Calculated properties

tetragonal rutile tin dioxide, substitutional chromium impurity at the tin site, charge q = 0, 2S = 2 by HSE06 hybrid DFT -> on-site force constant of Cr along the softest direction 17.5 eV/Å², intermediate principal value of the onsite force-constant tensor Φ_ii of the chromium atom 20.1 eV/Å², on-site force constant of Cr along the stiffest direction 27.9 eV/Å²
zinc blende gallium arsenide (space group F-43m, #216), chromium in an interstitial position, net charge: +1, number of unpaired electrons: 5 by r2SCAN meta-GGA -> Cr self-force constant (same in all directions) 4.6 eV/Å²